First-principles data

Calculations on HgCu2GeTe4 (I-4) with r2SCAN meta-GGA yield a hyperbolic window width ΔE of 0.00 eV, a chroma in the L*a*b* color space of 7, a perceptual lightness L* of 67.9, a red–green coordinate a* of -3, a b* component in CIE L*a*b* color space of 6 and a solar absorptance α_s (flat surface) of 63 %.
With r2SCAN meta-GGA, we obtain for 1T-TaTe2 (P-3m1) a hyperbolic window width ΔE of 0.00 eV, a chroma in the L*a*b* color space of 5, a perceptual lightness L* of 64, a red–green coordinate a* of 5, a b* component in CIE L*a*b* color space of 3 and a plasma energy (minimum over polarisation directions) of 2.71 eV.
Calculations on Au2ThSi2 (I4/mmm) with r2SCAN meta-GGA yield a hyperbolic window width ΔE of 0.00 eV, a chroma in the L*a*b* color space of 2, a perceptual lightness L* of 79, a red–green coordinate a* of -2, a b* component in CIE L*a*b* color space of 0.0 and a plasma energy (minimum over polarisation directions) of 3.57 eV.
With r2SCAN meta-GGA, we obtain for Rh6FeMg5 (Immm) a hyperbolic window width ΔE of 0.00 eV, a chroma in the L*a*b* color space of 1, a perceptual lightness L* of 80.7, a red–green coordinate a* of 0.00, a b* component in CIE L*a*b* color space of 1 and a plasma energy (minimum over polarisation directions) of 4.43 eV.
Calculations on μ-phase Fe6Ta7 with r2SCAN meta-GGA yield a hyperbolic window width ΔE of 0.00 eV, a chroma in the L*a*b* color space of 3, a perceptual lightness L* of 82, a red–green coordinate a* of 0.00, a b* component in CIE L*a*b* color space of 3 and a plasma energy (minimum over polarisation directions) of 1.48 eV.
Calculations on Cd3Na13 (Amm2) with r²SCAN+rVV10 yield a hyperbolic window width ΔE of 0.00 eV, a chroma in the L*a*b* color space of 2, a perceptual lightness L* of 94, a red–green coordinate a* of 0.00, a b* component in CIE L*a*b* color space of 2 and a plasma energy (minimum over polarisation directions) of 3.44 eV.
Calculations on La3SCl3 (I4_132) with r2SCAN meta-GGA yield a hyperbolic window width ΔE of 0.00 eV, a chroma in the L*a*b* color space of 19, a perceptual lightness L* of 67, a red–green coordinate a* of 14, a b* component in CIE L*a*b* color space of 12.2 and a plasma energy (minimum over polarisation directions) of 1.24 eV.
With r2SCAN meta-GGA, we obtain for InMg2Ca3 (P-3m1) a hyperbolic window width ΔE of 0.00 eV, a chroma in the L*a*b* color space of 1, a perceptual lightness L* of 83, a red–green coordinate a* of -1, a b* component in CIE L*a*b* color space of 0.0 and a plasma energy (minimum over polarisation directions) of 3.86 eV.
With r2SCAN meta-GGA, we obtain for Pd7Te (Fm-3m) a hyperbolic window width ΔE of 0.00 eV, a chroma in the L*a*b* color space of 7.2, a perceptual lightness L* of 85, a red–green coordinate a* of -2, a b* component in CIE L*a*b* color space of 7 and a plasma energy (minimum over polarisation directions) of 2.72 eV.
With r2SCAN meta-GGA, we obtain for HfSiSe (P4/nmm) a hyperbolic window width ΔE of 0.37 eV, a chroma in the L*a*b* color space of 5, a perceptual lightness L* of 64.9, a red–green coordinate a* of -1, a b* component in CIE L*a*b* color space of -5 and a plasma energy (minimum over polarisation directions) of 1.27 eV.
With r2SCAN meta-GGA, we obtain for Pd13Ge2 (P-1) a hyperbolic window width ΔE of 0.00 eV, a chroma in the L*a*b* color space of 5, a perceptual lightness L* of 83, a red–green coordinate a* of 1, a b* component in CIE L*a*b* color space of 5 and a plasma energy (minimum over polarisation directions) of 3.54 eV.
Calculations on Zn2Ni5Si (I4/mmm) with r2SCAN meta-GGA yield a hyperbolic window width ΔE of 0.00 eV, a chroma in the L*a*b* color space of 10, a perceptual lightness L* of 81, a red–green coordinate a* of 0.00, a b* component in CIE L*a*b* color space of 10 and a plasma energy (minimum over polarisation directions) of 4.23 eV.
With r2SCAN meta-GGA, we obtain for Ta4SiC2 (Cmcm) a hyperbolic window width ΔE of 0.00 eV, a chroma in the L*a*b* color space of 5, a perceptual lightness L* of 79, a red–green coordinate a* of -2, a b* component in CIE L*a*b* color space of 5 and a plasma energy (minimum over polarisation directions) of 2.89 eV.
Calculations on Au2NbTa2 (I4/mmm) with r2SCAN meta-GGA yield a hyperbolic window width ΔE of 0.00 eV, a chroma in the L*a*b* color space of 3.3, a perceptual lightness L* of 77, a red–green coordinate a* of 0.00, a b* component in CIE L*a*b* color space of -3 and a plasma energy (minimum over polarisation directions) of 3.34 eV.
With r2SCAN meta-GGA, we obtain for Pd5La (P6/mmm) a hyperbolic window width ΔE of 0.00 eV, a chroma in the L*a*b* color space of 3, a perceptual lightness L* of 81, a red–green coordinate a* of -2, a b* component in CIE L*a*b* color space of 2 and a plasma energy (minimum over polarisation directions) of 3.71 eV.
With r2SCAN meta-GGA, we obtain for AlTi2Si3 (Amm2) a hyperbolic window width ΔE of 0.00 eV, a chroma in the L*a*b* color space of 1, a perceptual lightness L* of 76, a red–green coordinate a* of 1, a b* component in CIE L*a*b* color space of -1 and a plasma energy (minimum over polarisation directions) of 2.66 eV.